{"formula": "[Au(C3H4N2)2(H2O)2]3+ in water", "case": "square planar, singlet, ligand bound by 2 ring N, protonated at ring N ×2; ligand, in any protonation state: pyrazole", "xc": "B3LYP-D4/C-PCM with 12 explicit outer waters", "mean Au–N_ring bond distance [Å]": 1.999, "mean Au–O(water) bond distance [Å]": 2.007, "number of solute–H···OH₂ hydrogen bonds to the outer waters": 6, "count of accepted hydrogen bonds from outer-sphere water": 0.00}